Task: estimate the r²SCAN on r²SCAN+rVV10 geometries result for a C atom (in C7H9; bonded to H and 2 C; C-C 1.39 to 1.40 Å) of the adsorbed product of the step Ru(EtCp)2 → Ru(EtCp)* + EtCp* on (111) surface of iridium with 25% of its fcc hollows occupied by oxygen in a 2×2 superstructure (θ = 0.98 nm⁻²) (remark: the product may have lower forms).
Answer: Bader charge of C (ground state) 0.08 e, Bader charge of C (with the core hole, counting its charge) -1.25 e and adsorbate's gain of Bader electrons with the core hole (which overstates the charge transfer) 0.84

Q: What does HSE06 give for a defect pair of a molybdenum atom occupying an indium lattice site and an interstitial fluorine atom in c-indium sesquioxide (0 charge state, total spin 1, In site with 6 bonds to O averaging 2.19 Å, approximate point group C1)?
A: The net spin on all the F atoms is 0.03 electrons, the net spin on all the In atoms is 0.06 electrons, the net spin on all the Mo atoms is 1.65 electrons and the net spin on all the O atoms is 0.26 electrons.

Q: What does r²SCAN+rVV10 give for the band of the bend of OH bonded to Si (mixed with the motion of the slab's own bonds; Si-O stretch of OH bonded to Si; 2 modes per cell) at the reacting site before the step O-HfCl3* + H2O → O-HfCl2(OH)* + HCl (earlier: HfCl4 binds at O-H and loses Cl as HCl) on α-cristobalite SiO2(101) with 4.9 single silanols per nm² (1.6 nm² cell) (remark: such values missed their lab check in r2SCAN+rVV10; less sure, as it couples to atoms that were held)?
A: The harmonic wavenumber (intensity-weighted mean) is 864 cm-1.

Task: estimate the rev-vdW-DF2 result for AlClF adspecies on the Al termination of NiAl(100).
Answer: net Bader charge on the adsorbate -0.73 e, work function change on adsorption (one adsorbate per 1.0 nm²) 0.80 eV and highest harmonic wavenumber of the adsorbate 516 cm-1

Q: What does r²SCAN on HSE06 geometries give for a defect pair of a lithium atom occupying a gallium lattice site and an oxygen monovacancy in monoclinic gallia (charge +1, spin 1/2, on the Ga site with 4 O at a mean 1.84 Å and the O site with 3 Ga at a mean 1.91 Å, about C1 symmetry, nucleus: O with 3 Ga at 1.86 to 1.90 Å, 2.9 Å from the atom with the most spin) (remark: in a test radical the isotropic part was over 25% off the all-electron value)?
A: The isotropic ¹⁷O hyperfine coupling a is -5.49 MHz and the axial ¹⁷O hyperfine coupling b (A∥ = a + 2b) is -6.68 MHz.

Q: What does r²SCAN+rVV10 give for a substrate-free ZrO2 film with a thickness of 6 cation layers, cut parallel to the (010) plane of the polar Pca21 crystal (polar axis c, 2×1 cell, bare, 1 Si for Zr per 54 Å² cell, dopants in the outermost cation layer) (remark: not checked against measurements; the k-mesh can miss a band edge)?
A: The ionisation energy (face near the dopants) is 7.87 eV, the ionisation energy (far face) is 7.99 eV, the electron affinity (face near the dopants) is 3.81 eV, the electron affinity (far face) is 3.93 eV and the calculated band gap (counting any surface states) is 4.06 eV.

Task: estimate the binary-encounter-Bethe (BEB) theory on G0W0 levels//ωB97X-D3(BJ) result for gaseous Mo(O)HCl (name: chlorohydridooxomolybdenum) (remark: not checked against measurements).
Answer: total electron-impact ionization cross section at 70 eV 10.1 Å², total electron-impact ionization cross section at 100 eV 9.89 Å², total electron-impact ionization cross section at 200 eV 7.96 Å², total electron-impact ionization cross section at 500 eV 4.74 Å² and total electron-impact ionization cross section at 1000 eV 2.89 Å²

Task: estimate the optB86b-vdW on r²SCAN geometries result for interstitial silver diffusion in NbN (niobium mononitride) [P-6m2] (remark: not checked against measurements; a lower, disordered structure isn't counted).
Answer: migration barrier (within the (001) plane) 1.45 eV, migration barrier (in all three dimensions) 2.12 eV and solution energy at the highest saddle (against bulk Ag) 14.69 eV

Task: estimate the r²SCAN ΔSCF on HSE06 geometries result for a Si atom (bonded to 1 H at 1.47 Å, 1 O at 1.78 Å and 2 C at 1.85 Å; 0.7 Å from the defect's centre; 0.1 Å into the 4H-SiC from the interface) at a Si dangling bond (backed by three C) with added H (charge +1; spin moment 1 μB; 0.5 Å into the amorphous SiO2 from the interface) in a stack of SiO2/4H-SiC(1-100) interface (remark: atoms' shifts narrowly missed their lab check; one small model of the interface; the mean of any spin-split line; the defect has rebonded away from its first site; the frozen core made Si's shifts 12% too large in test molecules).
Answer: core-level Si 2p binding-energy shift (relative to the same atom without the defect) 1.94 eV

Task: estimate the HISS result for a nitrogen atom occupying an oxygen lattice site in anatase (titania) (μ_tot(q = +3) = 2 μB, μ_tot(q = +2) = 1 μB, q = +2 in a metastable atomic configuration) (remark: one charge is never the lowest (negative U); this method missed its lab check).
Answer: transition level above valence band (+3/+2) 2.64 eV and transition level below conduction band (+3/+2) 1.83 eV

Q: What does HSE06 give for a defect pair of a phosphorus atom occupying a nitrogen lattice site and a phosphorus atom occupying a nitrogen lattice site in GaN (gallium(III) nitride) (charge +1, spin 1/2, about Cs symmetry, nucleus: Ga with 3 N at 1.92 to 1.93 Å and 1 P at 2.24 Å, 2.24 Å from the atom with the most spin, mean of 2 alike) (remark: this charge is never the stable one; the isotropic part lacks core polarization)?
A: The isotropic ⁶⁹Ga hyperfine coupling a is -25.8 MHz and the axial ⁶⁹Ga hyperfine coupling b (A∥ = a + 2b) is -1.16 MHz.

Q: What does PBEsol on HSE06 geometries give for a phosphorus antisite on the gallium site in GaP (gallium(III) phosphide) (charge -1, spin 1/2, about C3v symmetry, nucleus: Ga with 4 P at 2.35 to 2.36 Å, 6.93 Å from the atom with the most spin, mean of 3 alike) (remark: rough, as it's sensitive to the k-mesh; the isotropic part lacks core polarization)?
A: The isotropic ⁶⁹Ga hyperfine coupling a is 27.8 MHz and the axial ⁶⁹Ga hyperfine coupling b (A∥ = a + 2b) is 1.16 MHz.